- SnAs in I4mm: rMGGAC electronic density of states near the Fermi level (within about 0.2 eV) 0.239 states/eV per atom, Fermi velocity averaged over the Fermi surface 14.46 10⁵ m/s
- monoclinic Sr₂CaAg₂Al₇ in C2/m, No. 12, Va_Al⁰ center (site 1 of 3), 36-atom cell: vdW-DF-cx electronic density of states near the Fermi level (within about 0.4 eV) 0.443 states/eV per atom